Calculated properties

- TiWAlC (P-3m1): GGA-PBEsol C33 319.6 GPa, C44 149.9 GPa, ν_VRH 0.213, polycrystalline longitudinal sound velocity 6.290 km/s, vt (polycrystal) 3.797 km/s, Debye temperature from elastic constants 528.2 K
- TiAlSe (P4/nmm): optPBE-vdW C33 142.1 GPa, C44 50.99 GPa, ν_VRH 0.284
- ordered Mg₀.₅Zn₀.₅Se (I-42d, no. 122): GGA-PBEsol C33 69.65 GPa, C44 29.14 GPa, ν_VRH 0.338, polycrystalline longitudinal sound velocity 4.403 km/s, vt (polycrystal) 2.179 km/s, Debye temperature from elastic constants 251.7 K
- TiTaSi₂C₄ (P3m1, no. 156): GGA-PBEsol C33 362.3 GPa, C44 41.66 GPa, ν_VRH 0.328, polycrystalline longitudinal sound velocity 7.238 km/s, vt (polycrystal) 3.663 km/s, Debye temperature from elastic constants 535.3 K
- CuRuBaGe₂ (I-4m2, no. 119): HSE C33 62.41 GPa, C44 42.02 GPa, ν_VRH 0.296, polycrystalline longitudinal sound velocity 3.790 km/s, vt (polycrystal) 2.040 km/s, Debye temperature from elastic constants 244.8 K
- Ru₂LaSi₂B (P4/mmm, no. 123): HSE C33 308.9 GPa, C44 89.05 GPa, ν_VRH 0.229, polycrystalline longitudinal sound velocity 6.788 km/s, vt (polycrystal) 4.023 km/s, Debye temperature from elastic constants 533.4 K
- Ag₂Ni₃Ba (P6/mmm, no. 191): GGA-PBEsol C33 201.9 GPa, C44 45.10 GPa, ν_VRH 0.310, polycrystalline longitudinal sound velocity 4.325 km/s, vt (polycrystal) 2.270 km/s, Debye temperature from elastic constants 292.7 K
- Ag₂NiLa₃ (P4/mmm, no. 123): GGA-PBEsol C33 78.01 GPa, C44 8.94 GPa, ν_VRH 0.414, polycrystalline longitudinal sound velocity 3.123 km/s, vt (polycrystal) 1.198 km/s, Debye temperature from elastic constants 139.3 K
- NbWHfC3 (P3m1): HSE C33 332.7 GPa, C44 71.62 GPa, ν_VRH 0.354, polycrystalline longitudinal sound velocity 5.708 km/s, vt (polycrystal) 2.716 km/s, Debye temperature from elastic constants 377.1 K
- SnGaAlI₆ (R3, no. 146): rVV10 C33 21.11 GPa, C44 5.49 GPa, highest Gamma-point phonon wavenumber of the calculated cell 347.7 1/cm, energy of mixing ΔE_mix (reference states: Ga₂SnI₆ and Al₂SnI₆, both in space group R3) -13.87 meV atom⁻¹, ν_VRH 0.290
- ZnHf₂C (P6₃/mmc, no. 194): GGA-PBEsol C33 215.5 GPa, C44 48.87 GPa, ν_VRH 0.273, polycrystalline longitudinal sound velocity 4.472 km/s, vt (polycrystal) 2.499 km/s, Debye temperature from elastic constants 329.1 K
- Al₂Ga₂N₃P (P3m1, no. 156): GGA-PBEsol C33 286.7 GPa, C44 65.06 GPa, ν_VRH 0.280, empirically predicted hardness HV 11.56 GPa, polycrystalline longitudinal sound velocity 7.622 km/s, vt (polycrystal) 4.213 km/s
- GaIn₂Te₃ (P-3m1, no. 164): vdW-DF2 C33 33.76 GPa, C44 9.21 GPa, ν_VRH 0.328, polycrystalline longitudinal sound velocity 2.636 km/s, vt (polycrystal) 1.335 km/s, Debye temperature from elastic constants 137.1 K
- Co₂NiSi₂ (P3m1, no. 156): GGA-PBEsol C33 433.6 GPa, C44 68.33 GPa, Drude plasma energy ħω_p averaged over directions 4.298 eV, ab-plane unscreened plasma frequency 4.700 eV, free-carrier plasma energy in the c direction 3.353 eV, mean ρ0 × λ over crystal directions 10.09 10⁻¹⁶ Ω m²
- In₂Cu₄TiSc (P4/mmm, no. 123): GGA-PBEsol C33 164.9 GPa, C44 88.41 GPa, ν_VRH 0.302, polycrystalline longitudinal sound velocity 5.014 km/s, vt (polycrystal) 2.671 km/s, Debye temperature from elastic constants 358.9 K
- Cs₂SeI₄ (I4/mmm, no. 139): GGA-PBEsol C33 13.68 GPa, C44 5.60 GPa, ν_VRH 0.250, polycrystalline longitudinal sound velocity 1.848 km/s, vt (polycrystal) 1.066 km/s, Debye temperature from elastic constants 96.03 K
- Zn₂Pt₆N (P4/mmm, no. 123): GGA-PBEsol C33 265.5 GPa, C44 35.82 GPa, ν_VRH 0.418, polycrystalline longitudinal sound velocity 4.025 km/s, vt (polycrystal) 1.508 km/s, Debye temperature from elastic constants 210.1 K
- Ti₆As (P-31m, no. 162): GGA-PBEsol C33 139.2 GPa, C44 55.16 GPa, ν_VRH 0.294, polycrystalline longitudinal sound velocity 5.859 km/s, vt (polycrystal) 3.163 km/s, Debye temperature from elastic constants 401.3 K
- ordered SrAuGe₀.₅Si₀.₅ (P4mm, no. 99): GGA-PBEsol C33 62.33 GPa, C44 27.54 GPa, Drude plasma energy ħω_p averaged over directions 3.767 eV, ab-plane unscreened plasma frequency 4.358 eV, free-carrier plasma energy in the c direction 2.142 eV, mean ρ0 × λ over crystal directions 17.12 10⁻¹⁶ Ω m²
- BaY4Ca (P4/mmm): r²SCAN C33 30.41 GPa, C44 10.81 GPa, ν_VRH 0.347, polycrystalline longitudinal sound velocity 3.050 km/s, vt (polycrystal) 1.477 km/s, Debye temperature from elastic constants 146.6 K
- TiSc₂CaO₆ (R-3, no. 148): HSE C33 139.8 GPa, C44 38.81 GPa, ν_VRH 0.253, polycrystalline longitudinal sound velocity 7.667 km/s, vt (polycrystal) 4.409 km/s, Debye temperature from elastic constants 617.2 K
- VZrTa2Ge2 (I4mm): GGA-PBEsol C33 320.7 GPa, C44 38.27 GPa, ν_VRH 0.366
- CsZnBiF6 (P312): GGA-PBEsol C33 25.48 GPa, C44 9.17 GPa, ν_VRH 0.363, polycrystalline longitudinal sound velocity 2.822 km/s, vt (polycrystal) 1.308 km/s, Debye temperature from elastic constants 159.6 K
- Ga₂PtPdCa (I-4m2, no. 119): GGA-PBEsol C33 156.2 GPa, C44 47.07 GPa, Drude plasma energy ħω_p averaged over directions 4.673 eV, ab-plane unscreened plasma frequency 4.255 eV, free-carrier plasma energy in the c direction 5.413 eV, mean ρ0 × λ over crystal directions 14.08 10⁻¹⁶ Ω m²
- KAgTe (P-6m2): GGA-PBEsol C33 28.34 GPa, C44 8.45 GPa, ν_VRH 0.280, polycrystalline longitudinal sound velocity 3.126 km/s, vt (polycrystal) 1.730 km/s, Debye temperature from elastic constants 181.6 K
- BiGaCdTe (R3m, no. 160): GGA-PBEsol C33 78.69 GPa, C44 15.57 GPa, ν_VRH 0.311, polycrystalline longitudinal sound velocity 3.143 km/s, vt (polycrystal) 1.645 km/s, Debye temperature from elastic constants 170.9 K
- Al2S2Se (I41md): GGA-PBEsol C33 49.71 GPa, C44 21.25 GPa, ν_VRH 0.225, polycrystalline longitudinal sound velocity 4.494 km/s, vt (polycrystal) 2.677 km/s, Debye temperature from elastic constants 306.1 K
- ordered ScP₀.₅As₀.₅ (R-3m, no. 166): GGA-PBEsol C33 157.2 GPa, C44 78.69 GPa, ν_VRH 0.245, polycrystalline longitudinal sound velocity 6.463 km/s, vt (polycrystal) 3.758 km/s, Debye temperature from elastic constants 465.4 K
- Pd₃Ca₂As (R-3m, no. 166): GGA-PBEsol C33 165.7 GPa, C44 24.12 GPa, ν_VRH 0.332, polycrystalline longitudinal sound velocity 4.568 km/s, vt (polycrystal) 2.289 km/s, Debye temperature from elastic constants 290.1 K
- Ge3C (P-3m1): DFT-LDA C33 258.9 GPa, C44 60.88 GPa, ν_VRH 0.256, empirically predicted hardness HV 9.033 GPa, polycrystalline longitudinal sound velocity 5.578 km/s, vt (polycrystal) 3.194 km/s
- TiSn₃S₇Te (P3m1, no. 156): rVV10 C33 34.37 GPa, C44 9.43 GPa, ν_VRH 0.269
- Zr₂MoC₃ (P3m1, no. 156): GGA-PBEsol C33 275.0 GPa, C44 27.80 GPa, ν_VRH 0.398, polycrystalline longitudinal sound velocity 6.296 km/s, vt (polycrystal) 2.596 km/s, Debye temperature from elastic constants 356.6 K